Calculated properties

crystal	space group	system	method	lowest zone-center optical phonon frequency (negative if imaginary) [cm^-1]
As2Ga5PSb2	No. 44	on the lattice of In5PAs2Sb2	PBEsol	53.60
CdPb2SnTe4	No. 160	-1% uniaxial strain along [0001]	r²SCAN	30.83